Sc4AgZn (P4/mmm), (110) surface, 4.6 Å film by HSEsol (remark: doubtful: it includes the strain energy of another functional's geometry) => surface energy 1.16 J/m2
TiV5 (110) surface (C2/m), 14.5 Å thick film by PET-OMat-S (machine-learned potential) => surface energy 2.30 J/m2
Ti2AlC (R3m), (11-20) surface, 4.5 Å film by PET-OMat-S (machine-learned potential) => surface energy 2.32 J/m2
CdHgZnSe3 (Cm), (010) surface, 4.2 Å film by DFT-HSE06 => surface energy 0.20 J/m2
Li4BaAs2 (11-20) surface (R-3m), 11.1 Å thick film by DFT-HSE06 => surface energy 0.74 J/m2
Hg2ZnSTe2 (11-20) surface (P3m1), 8.7 Å thick film by PET-MAD-S 1.6 (machine-learned potential) => surface energy 0.20 J/m2
TaNi4P2 (001) surface (P42/mnm), 8.7 Å thick film by GAM (remark: doubtful: it includes the strain energy of another functional's geometry) => surface energy 2.13 J/m2
NiSnSb (R-3m), (0001) surface, 14.1 Å film by MACE-MPA-0 (machine-learned potential) => surface energy 0.35 J/m2
CuZnAs (11-20) surface (P63mc), 6.2 Å thick film by DFT-HSE06 (remark: doubtful: it includes the strain energy of another functional's geometry) => surface energy 0.60 J/m2
Au2SnSb2 (0001) surface (R-3m), 8.0 Å thick film by MS-B86bl (remark: doubtful: it includes the strain energy of another functional's geometry) => surface energy 0.60 J/m2
Ca2PdCuAl4 (010) surface (Amm2), 8.3 Å thick film by DFT-PBEsol => surface energy 1.32 J/m2
FeCo3Ge (001) surface (Cmcm), 4.0 Å thick film by DFT-HSE06 (remark: doubtful: it includes the strain energy of another functional's geometry) => surface energy 1.79 J/m2
Ba2AuO2I (11-20) surface (R-3m), 6.5 Å thick film by revTPSS (remark: doubtful: it includes the strain energy of another functional's geometry) => surface energy 0.41 J/m2
CsVS2 (C2/c), (100) surface, 10.2 Å film by MS1 (remark: doubtful: it includes the strain energy of another functional's geometry) => surface energy 0.28 J/m2
Nb3PdS6 (11-20) surface (R-3), 11.6 Å thick film by DFT-HSE06 (remark: doubtful: it includes the strain energy of another functional's geometry) => surface energy 0.24 J/m2
LiScAuAl (F-43m), (110) surface, 9.0 Å film by DFT-PBEsol => surface energy 1.43 J/m2
ScPdCu (100) surface (Cmcm), 6.4 Å thick film by MACE-MPA-0 (machine-learned potential) => surface energy 1.30 J/m2
bromargyrite (silver(I) bromide), (001) facet, 14.2 Å thick film by DFT-PBEsol => surface energy 0.19 J/m2
LuPtSn (10-10) surface (P-62m), 19.1 Å thick film by DFT-PBEsol => surface energy 1.49 J/m2
TiAu4 (100) surface (I4/m), 9.7 Å thick film by PET-MAD-S 1.6 (machine-learned potential) => surface energy 1.63 J/m2
Ta3Mo2 (I4/mmm), (110) surface, 6.8 Å film by DFT-PBEsol => surface energy 2.94 J/m2
SrLa2P (R3m), (11-20) surface, 6.1 Å film by DFT-HSE06 (remark: doubtful: it includes the strain energy of another functional's geometry) => surface energy 0.71 J/m2
MgLaPt2Al2 (P-3m1), (10-10) surface, 11.4 Å film by MACE-MPA-0 (machine-learned potential) => surface energy 1.41 J/m2
MgZrZn2 (110) surface (P4/mmm), 6.5 Å thick film by r2SCAN+SOC => surface energy 1.32 J/m2